Calculated properties

| formula | case | method | remark | result |
|---|---|---|---|---|
| Mo((CH3)3CN)2(N(CH3)2)2 adsorbed on Mo(321) | - | detailed balance with unit sticking on r²SCAN+rVV10//rev-vdW-DF2 | the same calculation in rev-vdW-DF2 missed its lab check on binding energies; some starts fell apart, so it may be short-lived | log10 of the desorption rate constant in s⁻¹ (200 °C) -33.8; log10 of the desorption rate constant in s⁻¹ (300 °C) -23.9; log10 of the desorption rate constant in s⁻¹ (400 °C) -16.9 |
| hydroxylated m-ZrO2(-111) slab carrying 4.5 bridging OH per nm² | reaction C2H3O2* + H2 → AcOH + H* at a full inhibitor layer of acetic acid (bound by AcOH + OH* → C2H3O2* + H2O; 4.5 per nm²), surface cell area 1.33 nm² | ωB97M-V//r²SCAN+rVV10 | r2SCAN+rVV10 missed its lab check on layers' densities and losses; an unconfirmed saddle | activation barrier (from the adsorbed state) 1.33 eV; transition-state energy (relative to the separated reactants) 1.08 eV |
| H/Al0.25Ga0.75N(0001) | reaction Mg(C5H5)2(g) + H* → MgC5H5* + C5H6(g) (exchange with a surface group; the molecule's C atom bonds to the surface group's H atom, and the rest of the molecule stays on the surface) at a surface Ga atom, H coverage of 3/4 monolayer, surface supercell of 1.04 nm² | rev-vdW-DF2//r²SCAN+rVV10 | not checked against measurements; a higher saddle may lie on the way; a lower path may exist; one random arrangement of the alloy; other bonds change too | overall barrier (largest rise from any state to a later one, desorption included) 1.46 eV |
| SiCl3 adsorbed on the Cu (111) facet | - | r²SCAN+rVV10//rev-vdW-DF2 | the same calculation in rev-vdW-DF2 missed its lab check | formation energy (against HCl(g), SiH4(g) and H2(g)) -3.46 eV |